The mean spectrum of 8 random O atoms in amorphous oxide with a metal composition of In:Ga:Zn = 3:2:1 (sample 1, generated by quenching, no defect introduced, smeared by 1 eV, energy axis anchored to the peak position measured for ZnO) was studied in LAK with a full core hole on r2SCAN geometries (remark: such values missed their lab check; a learned potential made the glass), where its onset energy of the oxygen K-edge NEXAFS spectrum at the 0.25 Mb level equals 531.54 eV, its spectral centroid E_c of the oxygen K-edge absorption in the range 528 to 548 eV equals 538.48 eV, its O K-edge XAS peak position (1st of 2 peaks) equals 533.6 eV and its O K-edge absorption peak energy (2nd of 2 peaks) equals 536.5 eV.
An O atom (neighbours Ga at 1.93 Å (which has 3 O), Ga at 1.97 Å (4 O), Zn at 2.10 Å (5 O), In at 2.27 Å (5 O); 2.87 Å from the defect) at an O vacancy (charge 0; the missing O was bonded to 2 Ga and 1 Zn; nearest metals Ga at 1.5 Å, Ga at 1.5 Å, Zn at 2.0 Å, Ga at 2.9 Å and Zn at 3.5 Å) in amorphous In-Ga-Zn oxide (In:Ga:Zn = 1:3:2) (1 eV broadening, energy scale calibrated to ZnO's measured peak) was studied in r2SCAN with half a core hole (remark: such values missed their lab check; a learned potential made the glass), where its onset energy of the oxygen K-edge NEXAFS spectrum at the 0.25 Mb level equals 531.92 eV, its spectral centroid E_c of the oxygen K-edge absorption in the range 528 to 548 eV equals 538.61 eV, its O K-edge XAS peak position (1st of 3 peaks) equals 534.4 eV, its O K-edge absorption peak energy (2nd of 3 peaks) equals 536.9 eV and its photon energy at the 3rd of 3 O K-edge absorption maxima equals 538.7 eV.